DFT results

Calculations on Ag2Se in P212121 with r2SCAN+rVV10 yield a width of the spectral range with hyperbolic behavior of 0.00 eV, a CIE 1976 a,b chroma of 3, a lightness L* of 70, an a* of -1, a CIELAB yellow-blue coordinate b* of -2 and a solar absorption efficiency of a flat surface of 63 %.
With DD-RSH-CAM with spin-orbit coupling, we obtain for CuMg2InS4 (copper magnesium indium sulfide) in I-42m a calculated bandgap of 3.34 eV.
With r²SCAN, we obtain for Ti3AlO in Cmcm a ρ_calc of 4.49 g/cm³, an energy above the convex hull of competing phases of 59 meV atom⁻¹, a cohesive energy E_c of 5.42 eV atom⁻¹ and a Fermi-level density of states of 0.73 per eV per atom.
Calculations on LuZn3GaO6 (lutetium zinc gallium oxide) in R3m with r²SCAN yield an a-axis lattice thermal conductivity at 300 K (r2SCAN, phonon BTE) of 23.38 W/m·K, a lattice thermal cond. κ_latt ∥ b (T = 300 K, r2SCAN, Boltzmann eq.) of 23.38 W/m·K, a κ_L along c at 300 K (r2SCAN-BTE) of 10.37 W/m·K, a Λ_50 at 300 K (phonon BTE, r2SCAN) of 108.0 nm, an isotope-pure κ_ph at T = 300 K, averaged over directions (BTE, r2SCAN) of 19.62 W/m·K and a τ_4ph⁻¹/τ_tot⁻¹ for heat-carrying modes (r2SCAN-BTE, T = 300 K) of 7.4 %.
With r²SCAN, we obtain for intermetallic YZrFe4 in F-43m a G of 70 GPa and a Young's modulus E of 174 GPa.
With r²SCAN, we obtain for Ca9Mg4Ni in P63/mmc an enthalpy of formation of -0.06 eV atom⁻¹.
Calculations on SrBiO3 (strontium bismuth oxide) in R3 with perturbation theory (r2SCAN) yield an electronic contribution to the dielectric constant as entered in AMSET of 4.6.
Calculations on HfVP (hafnium vanadium phosphide) in Pnma with r²SCAN yield a ρ_calc of 9.71 g/cm³, an energy above the convex hull of competing phases of -146 meV atom⁻¹, a cohesive energy E_c of 5.98 eV atom⁻¹ and a Fermi-level density of states of 0.416 per eV per atom.
With r2SCAN with the gap of HSE06, with independent particles, we obtain for GeSb4S7 in P-3m1 an imaginary refractive index k of the film at 193 nm of 1.91 and a 193 nm refractive index (RI) of the film of 1.13.
With r²SCAN, we obtain for LiErS2 (lithium erbium sulfide) in R-3m a bulk modulus B_0 of 53 GPa.
With HSE, we obtain for Sr2CaO3 (strontium calcium oxide) in Fddd a calculated lowest direct bandgap of 4.89 eV.
With Boltzmann equation in the hybrid HSE06, we obtain for CuV2O6 in P-1 a relative coherence contribution to the lattice thermal conductivity at 300 K (BTE, HSE06) of 10.00 % and a mean relative phonon linewidth at 300 K (BTE, HSE06) of 3.10 %.
With r²SCAN, we obtain for Gd2ZrO5 (gadolinium zirconium oxide) in Cmcm a bulk modulus B_0 of 145 GPa.
With a calculation of the electrons' pair interaction (RPA screening on LDA's bands, with Morel-Anderson retardation), we obtain for Sc4ZrO in C2/c an effective Coulomb repulsion μ* at a phonon energy scale of 25 meV of 0.14.
With r2SCAN+U+rVV10, we obtain for NiRuF6 in R-3 a calculated bandgap of 0.64 eV.
Calculations on NaVO2F2 in P2/c (temperature: 300) with r²SCAN yield a r2SCAN Boltzmann-transport lattice thermal conductivity κ_l along the best-conducting direction at 300 K of 2.80 W/m·K, an isotope-pure κ_ph at T = 300 K, averaged over directions (BTE, r2SCAN) of 1.87 W/m·K, a τ_4ph⁻¹/τ_tot⁻¹ for heat-carrying modes (r2SCAN-BTE, T = 300 K) of 13.0 %, a Λ_50 at 300 K (phonon BTE, r2SCAN) of 6.3 nm, an a-axis lattice thermal conductivity at 300 K (r2SCAN, phonon BTE) of 1.48 W/m·K and a lattice thermal cond. κ_latt ∥ b (T = 300 K, r2SCAN, Boltzmann eq.) of 1.33 W/m·K.